First-principles data

Crystal  Case  Functional  Remark  Quadrupole coupling C_Q of ¹¹⁵In [MHz]  Field-gradient asymmetry η
amorphous In-Zn oxide (In:Zn = 5:1)  In atom (neighbours O at 2.09, 2.14, 2.19 and 2.30 Å; H at 1.75 Å; nearest metal Zn at 3.22 Å; 1.75 Å from the defect) at an O vacancy holding two H (charge 0; as two H on metals; the missing O was bonded to 3 In; nearest metals In at 2.0 Å, In at 2.3 Å, In at 2.5 Å, Zn at 2.9 Å and In at 3.4 Å)  LAK on r2SCAN geometries  such values missed their lab check, which had only other elements; a learned potential made the glass  -299  0.40